{"compound": "orthorhombic zinc zirconate", "space_group": "Pnma", "method": "M11", "calculated energy gap [eV]": 11.0}